First-principles data

According to LDA, hexagonal MoSSe (P63mc) (remark: doubtful: it includes the strain energy of another functional's geometry) has a ΔE relative to the P3m1 configuration of -4.957 meV per atom.
At the TPSS level, trigonal HfTaMoC3 (P-3m1) (ordering with P-3m1 symmetry, 33% of pairs unlike) (remark: doubtful: it includes the strain energy of another functional's geometry) shows a ΔE relative to the P3m1 configuration of -7.964 meV per atom.
At the GFN1-xTB (tight binding) level, hexagonal ordered WS0.5Se1.5 (P-6m2) shows a ΔE relative to the P3m1 configuration of 2.333 meV per atom.
According to GFN1-xTB (tight binding), trigonal ordered MoS1.5Se0.5 (P-3m1) (ordering with P-3m1 symmetry, 20% of pairs unlike) (remark: doubtful: it relaxed to a cell whose proportions differ from the given one's by over 8%) has a ΔE relative to the P3m1 configuration of 1.611 meV per atom.
According to PBEsol, hexagonal ordered Hf0.375Zr0.625N (P-6m2) (ordering with P-6m2 symmetry, 38% of pairs unlike) (remark: doubtful: it includes the strain energy of another functional's geometry) has a ΔE relative to the P3m1 configuration of -0.490 meV per atom.
According to r2SCAN, trigonal ordered AlSe0.25S0.75 (P-3m1) (ordering with P-3m1 symmetry, 0% of pairs unlike) (remark: doubtful: it includes the strain energy of another functional's geometry) has a ΔE relative to the P3m1 configuration of -0.081 meV per atom.
According to PET-OMAD-S (machine-learned potential), trigonal ordered TiS0.5Se1.5 (P-3m1) (ordering with P-3m1 symmetry, 25% of pairs unlike) (remark: doubtful: it includes the strain energy of another functional's geometry) has a ΔE relative to the P3m1 configuration of -0.118 meV per atom.
At the SevenNet-0 (machine-learned potential) level, trigonal Ge2InSbTe5 (P-3m1) (ordering with P-3m1 symmetry, 0% of pairs unlike) (remark: doubtful: it includes the strain energy of another functional's geometry) shows a ΔE relative to the P3m1 configuration of 1.013 meV per atom.
According to PET-MAD-S 1.6 (machine-learned potential), trigonal ZrTaWC3 (P-3m1) (ordering with P-3m1 symmetry, 0% of pairs unlike) has a ΔE relative to the P3m1 configuration of 18.22 meV per atom.
At the LDA level, hexagonal TaVN2 (P-6m2) (ordering with P-6m2 symmetry, 100% of pairs unlike) (remark: doubtful: it includes the strain energy of another functional's geometry) shows a ΔE relative to the P3m1 configuration of -6.295 meV per atom.
According to PBE+D3(BJ), Hf5S6Se4 (P-3m1) (P-3m1 order with 20% unlike pairs) has a ΔE relative to the P3m1 configuration of -0.100 meV per atom.
At the PBEsol+U level, trigonal MgNiO2 (P-3m1) (remark: doubtful: it includes the strain energy of another functional's geometry) shows a ΔE relative to the P3m1 configuration of 10.18 meV per atom.
According to LDA, HfZrVN3 (P-3m1) (P-3m1 order with 0% unlike pairs) (remark: doubtful) has a ΔE relative to the P3m1 configuration of 2.618 meV per atom.
According to optB88-vdW, Sn2SSe3 (P-3m1) (P-3m1 order with 25% unlike pairs) (remark: doubtful: it includes the strain energy of another functional's geometry) has a ΔE relative to the P3m1 configuration of 0.217 meV per atom.
According to PBE0, hexagonal ordered MoS0.5Se0.5Te (P-6m2) (ordering with P-6m2 symmetry, 14% of pairs unlike) (remark: doubtful: it includes the strain energy of another functional's geometry) has a ΔE relative to the P3m1 configuration of 0.974 meV per atom.
At the PBE+U level, orthorhombic ordered ZnSe0.5Te0.5 (Pmc21) (ordering with Pm symmetry, 67% of pairs unlike) (remark: doubtful: it includes the strain energy of another functional's geometry) shows a ΔE relative to the P3m1 configuration of -11.91 meV per atom.